Computed values

At the GGA-PBEsol level, C-substituted perovskite SrHfO₃ (1 C on Hf sites per 8 formula units) (at zero stress, P1 phase, pseudocubic a ≤ b ≤ c, monodomain, 0 K, strain held fixed) (remark: the same calculation in r2SCAN+rVV10 missed its lab check) shows a lowest principal value of the static dielectric constant κ of 23.0, an intermediate principal static dielectric constant of 23.4 and a static dielectric constant εs (largest principal component) of 29.2.
According to GGA-PBEsol, Ce-substituted perovskite SrZrO₃ (1 Ce on Zr sites per 8 formula units) (sp. gr. P-1, zero-stress lattice held fixed, one domain at 0 K, pseudocubic a, b, c from shortest to longest) (remark: the same calculation in r2SCAN+rVV10 missed its lab check) has a lowest principal value of the static dielectric constant κ of 34.2, an intermediate principal static dielectric constant of 35.2 and a static dielectric constant εs (largest principal component) of 44.2.
At the LDA level, a rutile cell of 8 TiO₂ formula units with 2 Ti replaced with In and 2 H inserted interstitially (lowest arrangement found, stress-free, space group Pm, the ideal rutile cell's axes a ≤ b, single domain at 0 K and fixed strain) (remark: the same calculation in r2SCAN+rVV10 missed its lab check; undoped rutile TiO2 comes out much too soft) shows a lowest principal value of the static dielectric constant κ of 24.7, an intermediate principal static dielectric constant of 48.5 and a static dielectric constant εs (largest principal component) of 112.
According to GGA-PBEsol, perovskite PbTiO3 ((110) film at +2% biaxial strain, space group P1, pseudocubic axes a ≤ b, single domain at 0 K and fixed strain) (remark: the same calculation in r2SCAN+rVV10 missed its lab check; the cell is polar, so this may be a frozen ferroelectric's response) has a lowest principal value of the static dielectric constant κ of 22.0, an intermediate principal static dielectric constant of 82.5 and a static dielectric constant εs (largest principal component) of 175.
According to LDA, a perovskite (SrZrO₃)_8 cell with Bi occupying 2 of the Sr positions and 1 more left vacant (most favorable arrangement found, cell and ions relaxed, space group Pm, pseudo-cubic axes with a ≤ b ≤ c, monodomain fixed-strain response at 0 K) (remark: the same calculation in r2SCAN+rVV10 missed its lab check; the cell is polar, so this may be a frozen ferroelectric's response) has a lowest principal value of the static dielectric constant κ of 30.9, an intermediate principal static dielectric constant of 39.2 and a static dielectric constant εs (largest principal component) of 46.1.
According to r2SCAN+rVV10 with PBEsol's Born charges and ε∞, a SrTiO₃–SrZrO₃ perovskite superlattice with (001) orientation (period of 3 and 1 cation planes, no applied stress, Pc, pseudocubic lattice vectors with a ≤ b, single domain, 0 K, clamped cell) (remark: this method missed its lab check; the cell is polar, so this may be a frozen ferroelectric's response; its symmetry isn't settled; omits the quantum motion that keeps real SrTiO3 non-polar) has a lowest principal value of the static dielectric constant κ of 61.6, an intermediate principal static dielectric constant of 90.1 and a static dielectric constant εs (largest principal component) of 140.
According to GGA-PBEsol, a (100) superlattice of anatase TiO2 and ZrO2 (3 and 1 cation planes in turn, stress-free, space group P21/m, the ideal anatase cell's axes, single domain at 0 K and fixed strain) (remark: the same calculation in r2SCAN+rVV10 missed its lab check) has a lowest principal value of the static dielectric constant κ of 25.4, an intermediate principal static dielectric constant of 68.2 and a static dielectric constant εs (largest principal component) of 79.9.
According to LDA, perovskite CaTiO3 with 1 Bi for Ca and 1 Na for Ca in 8 formula units (lowest arrangement found, stress-free, space group Pm, pseudocubic axes a ≤ b ≤ c, single domain at 0 K and fixed strain) (remark: the same calculation in r2SCAN+rVV10 missed its lab check; the perovskite cell's tilts and polarity may come from its cation order; the cell is polar, so this may be a frozen ferroelectric's response; r2SCAN+rVV10 overestimates undoped CaTiO3's permittivity) has a lowest principal value of the static dielectric constant κ of 114, an intermediate principal static dielectric constant of 171 and a static dielectric constant εs (largest principal component) of 203.
According to LDA, perovskite BaTiO3 with 1 Na for Ba and 1 F for O in 8 formula units (lowest arrangement found, stress-free, space group Cm, pseudocubic axes a ≤ b ≤ c, single domain at 0 K and fixed strain) (remark: the same calculation in r2SCAN+rVV10 missed its lab check; functionals disagree over twofold along one direction; functionals give different space groups; the cell is polar, so this may be a frozen ferroelectric's response) has a lowest principal value of the static dielectric constant κ of 36.9, an intermediate principal static dielectric constant of 136 and a static dielectric constant εs (largest principal component) of 239.
According to LDA, perovskite-phase SrTiO₃ with Ba occupying 6 of the Sr sites and Zr occupying 6 of the Ti sites in 8 formula units (one quasirandom supercell, unstressed, monoclinic Cm, pseudocubic a ≤ b ≤ c, single domain at T = 0 K under constant strain) (remark: the same calculation in r2SCAN+rVV10 missed its lab check; the cell is polar, so this may be a frozen ferroelectric's response; omits the quantum motion that keeps real SrTiO3 non-polar) has a lowest principal value of the static dielectric constant κ of 42.6, an intermediate principal static dielectric constant of 61.6 and a static dielectric constant εs (largest principal component) of 73.3.
According to GGA-PBEsol, a perovskite BaZrO₃ supercell of 8 formula units with 2 Zr replaced by Sc and 1 O removed (lowest-energy configuration found, zero stress, Amm2, pseudocubic axes a ≤ b ≤ c, single domain at 0 K, clamped strain) (remark: the same calculation in r2SCAN+rVV10 missed its lab check; functionals disagree on whether it's polar; its symmetry isn't settled) has a lowest principal value of the static dielectric constant κ of 40.1, an intermediate principal static dielectric constant of 47.0 and a static dielectric constant εs (largest principal component) of 51.9.
At the LDA level, perovskite-type SrHfO₃ incorporating 1 In on the Hf sublattice and 1 H in the interstices per 8 formula units (most favorable arrangement found, cell and ions relaxed, space group P1, pseudo-cubic axes with a ≤ b ≤ c, monodomain fixed-strain response at 0 K) (remark: the same calculation in r2SCAN+rVV10 missed its lab check) shows a lowest principal value of the static dielectric constant κ of 22.1, an intermediate principal static dielectric constant of 24.7 and a static dielectric constant εs (largest principal component) of 29.6.